DFT results

Formula  Symmetry  System  Functional  Remark  Result  measured
niobium disulfide  R3̄m  -3% strain along [112̄0], no Poisson relaxation  r2SCAN+D3(BJ)  -  mean distance to the nearest neighbour 2.459 Å; shortest distance from S to its first shell of neighbours 2.459 Å; longest distance from S to its first shell of neighbours 2.470 Å  -
TiV₄SSe₉  P3m1  -  r2SCAN+rVV10  doubtful  energy of formation -0.97 eV per atom  -
BSiSbN₄  R3  -  DFT-LDA  -  computed band gap 2.52 eV  -
Al₂Ir₂Fe₂MnTi  I4̄  -  PBEsol+DMFT  -  largest lasting moment of a d shell in the paramagnet 3.149 μB; largest instantaneous moment of a d shell 3.403 μB  -
RuMnV₄  P4/mmm  shear strain of +3% between the [100] and [001] directions  mTASK  -  computed band gap 0.00 eV  -
GaRuU  P6̄2m  -  AM05  -  density of states within about 0.2 eV of the Fermi level 1.839 states/eV per atom; spin polarisation near the Fermi level 49.51 %; largest spin moment on one atom 1.321 μB  -
Pt₄CoNi₃  C2/m  -  r2SCAN meta-GGA  -  density of states within about 0.2 eV of the Fermi level 0.868 states/eV per atom; spin polarisation near the Fermi level -58.94 %; largest spin moment on one atom 2.166 μB  -
MoCo2Al  Fm-3m  spins up-down-up-down  GGA-PBEsol  -  mean distance to the nearest neighbour 2.518 Å  -
tantalum ditelluride  Pa3̄  -  DFT-LDA  doubtful: it includes the strain energy of another functional's geometry  energy relative to the octahedral (1T) structure 356.5 meV/atom  -
PdCs₂F₃I  Amm2  -  GGA-PBEsol  -  volume 25.7 Å³ per atom  -
Mg2Ti4CN  P-3m1  on the lattice of Mg2Zr4CN  r2SCAN meta-GGA  -  mean distance to the nearest neighbour 2.468 Å; mean distance from the Ti site to its 3 nearest neighbours 2.185 Å  -
Y₆N₅F  C2/m  (001) biaxial strain, ε = -2%  r2SCAN meta-GGA  -  density of states within about 0.4 eV of the Fermi level 0.196 states/eV per atom; energy relative to the unstrained cell 12.68 meV/atom; mean in-plane stress, positive in tension -6.896 GPa  -
tin diselenide  P2₁/c  -  evGW0@PBEsol  -  computed smallest direct gap 2.622 eV  SnSe2 (CdI2 type (C6), P-3m1): smallest direct gap = 1.62 eV (direct transition, optical absorption)
AlNiMnNb  F4̄3m  at the lattice parameters of NbMnIrAl  r2SCAN meta-GGA  -  density of states within about 0.2 eV of the Fermi level 1.226 states/eV per atom; mean Fermi velocity 1.977 10⁵ m/s; spin polarisation near the Fermi level -57.24 %; shear modulus (Hill average) 43.65 GPa; Young's modulus (Hill average) 115.5 GPa; elastic constant C11 130.4 GPa  -
HfZr2Hg3  I4/mmm  -  GGA-PBEsol  -  energy of formation -0.22 eV per atom  -
Pt₃IrW₄  Fmm2  uniaxially strained by +1.6% along [010]  r2SCAN meta-GGA  -  density of states within about 0.2 eV of the Fermi level 0.522 states/eV per atom; energy relative to the unstrained cell 6.672 meV/atom; uniaxial stress, positive in tension 8.666 GPa  -
cubic perovskite calcium manganite  -  -  SCAN+rVV10  not the ground state  largest spin moment on one atom 2.540 μB  CaMnO3 (perovskite, Pnma): ordered moment = 2.7 μB (for Mn, 97% of Mn as Mn4+)
Cs2RbIrO6  Fm-3m  -  GGA-PBEsol  -  lowest optical phonon at the zone centre (negative if imaginary) 25.38 cm⁻¹  -
Zn₂PN₃  Cmc2₁  (001) biaxial strain, ε∥ = +2%, ε⊥ = 0  HSE06 hybrid DFT  -  computed smallest direct gap 4.731 eV; energy relative to the unstrained cell 11.58 meV/atom; mean in-plane stress, positive in tension 8.503 GPa  -
monoclinic NaHO  P21/m  -  SevenNet-0+D3(BJ) (machine-learned potential)  -  bulk modulus 28 GPa  -
manganese metagermanate  R32  -  PBEsol+DMFT  not the ground state  largest lasting moment of a d shell in the paramagnet 4.833 μB; largest instantaneous moment of a d shell 4.850 μB  -
ordered YSc₀.₅Ga₀.₅N₂  Pmm2  -  r2SCAN meta-GGA  -  hole mass (harmonic mean over directions) 0.377 m_e  -
In2GaPAs2  Imm2  -  PBEsol0  -  computed smallest direct gap 1.356 eV  -
SrNa₄Te₂F₂  P4/mmm  at 4 gigapascals  r2SCAN+D3(BJ)  -  change in volume -22.55 %  -
TiReCo4  F-43m  -  MACE-MPA-0 (machine-learned potential)  -  volume 12.1 Å³ per atom  -
YbIn  Pm-3m  -  HSE06 hybrid DFT  -  computed band gap 0.00 eV  -
CuCa₂LiO₄  P4/mmm  -  GGA-PBEsol  -  elastic constant C44 37.58 GPa; Poisson's ratio (Hill average) 0.268; longitudinal speed of sound in a polycrystal 7.075 km/s; transverse speed of sound in a polycrystal 3.983 km/s; elastic Debye temperature 587.7 K  -
BiZn₂CdSb  P3̄m1  (0001) biaxial strain, ε = -0.5%  GGA-PBEsol  -  computed band gap 0.00 eV  -
RuMoNb₂  P4/mmm  -  PBEsol+SOC  -  computed band gap 0.00 eV  -
In₈CuAgNi₂  P422  -  GGA-PBEsol  -  volume 19.2 Å³ per atom  -
MgZn5Se2Te4  P3m1  +1.2% biaxial strain in the (0001) plane  HSE06 hybrid DFT  -  computed smallest direct gap 1.695 eV; hole mass (harmonic mean over directions) 0.353 m_e; energy relative to the unstrained cell 2.146 meV/atom; mean in-plane stress, positive in tension 1.131 GPa  -
HgMg₅SSe₅  R3  -  MS1  -  computed band gap 2.34 eV  -